Formula	Space group	Case	Functional	Remark	Result	expt.
La24BiIn7O48	Cm	-	HSEsol	-	total magnetic moment per atom 0.00 μB/atom	-
CdSe (cadmium selenide)	P4/nmm, #129	-	r²SCAN+rVV10	-	total magnetic moment per atom 0.00 μB/atom	-
Ba2ErO3Cl	P4/nmm	no spin	DFT-r2SCAN	-	ρ 6.19 g cm⁻³	-
Ga$_{3}$Pd$_{2}$Sr (10-10)	P6/mmm, #191	-	DFT-r2SCAN	-	r²SCAN adsorption energy E$_{ads}$ of molecularly adsorbed H$_{2}$S -0.58 eV	-
ZnNi$_{3}$Y$_{2}$	R-3m, #166	-	DFT-r2SCAN	-	ρ 7.27 g cm⁻³; energy above the convex hull of competing phases 70 meV atom⁻¹; E$_{coh}$ per atom 4.29 eV per atom; electronic density of states at the Fermi level N(E$_{F}$) 0.61 per eV per atom	-
YCo2B2	I4/mmm	(103) surface, no spin	DFT-r2SCAN	-	surface energy 2.23 J m⁻²	-
Cr$_{2}$SiO$_{4}$ (chromium(II) orthosilicate)	Fddd, #70	-	DFT-HSE06	-	calculated E$_{g}$^dir 4.15 eV	-
Hg$_{3}$Dy (11-20)	P6$_{3}$/mmc, #194	-	DFT-r2SCAN	perhaps lowered by a distortion	surface energy 0.74 J m⁻²	-
RbBSe$_{3}$ (22-1)	P2$_{1}$/c, #14	-	DFT-r2SCAN	-	surface energy 0.17 J m⁻²	-
Pd$_{8}$Sc	I4/mmm, #139	-	r²SCAN+rVV10	-	total magnetic moment per atom 0.00 μB/atom	-
GaAlAsP	R3m	Ag on Al's site	r²SCAN, against HSE06's band edges	-	ionization energy of the deepest defect level, measured from the nearer band edge 0.86 eV	-
Co$_{3}$Mn$_{5}$ (311)	Cmmm, #65	-	DFT-r2SCAN	-	surface energy 2.42 J m⁻²	-
ordered RhGa$_{0.5}$Al$_{0.5}$	Fm-3m, #225	-	DFT-r2SCAN	-	shear modulus μ 98 GPa; E 256 GPa	-
Pt$_{7}$Ti$_{3}$	C2/m, #12	-	DFT-r2SCAN	-	bulk modulus 245 GPa	-
Al$_{3}$CuMn$_{2}$	Cmmm, #65	-	DFT-r2SCAN	-	shear modulus μ 79 GPa; E 190 GPa	-
Mn$_{3}$V$_{2}$Ti$_{3}$	Immm, #71	-	DFT-r2SCAN	-	elongation of the equilibrium crystal shape 1.04; equilibrium morphology flatness 1.03; area-weighted mean surface energy from the Wulff construction 2.092 J m⁻²; nanoparticle formation energy (size 5 nm) 0.123 eV per atom	-
Rh$_{2}$YCa	P4/mmm, #123	-	r²SCAN+rVV10	-	bulk modulus 93 GPa	-
GaSc$_{5}$S$_{4}$	I4/m, #87	-	DFT-r2SCAN	-	enthalpy of formation -1.83 eV per atom	-
La5Te4I	I4/m	-	r²SCAN+rVV10	-	mean atomic volume 33.7 Å^3/atom	-
ordered Sc$_{1.5}$In$_{0.5}$N	P6$_{3}$/mmc, #194	neutral V$_{In}$, in the indium-rich limit	DFT-r2SCAN	-	defect formation energy 2.22 eV	-
Bi2 Mn1 Y6	No. 189	-	r²SCAN+rVV10	-	enthalpy of formation -0.59 eV per atom	-
Pt2Ga2Al	P-3m1	-	DFT-r2SCAN	-	bulk modulus 162 GPa	-
vacancy-ordered double perovskite cesium hafnium bromide	-	-	DFT-r2SCAN	-	enthalpy of formation -1.93 eV per atom	formation enthalpy = -1793 kJ/mol, or -2.065 eV/atom (298 K)
AlY$_{3}$O$_{6}$	R-3, #148	-	the study of doping limits (r²SCAN, against HSE06's band edges)	-	p-type pinning level E$_{pin}$ − E$_{VBM}$ 0.83 eV; E$_{CBM}$ − E$_{pin}$ for n-type doping 0.59 eV	-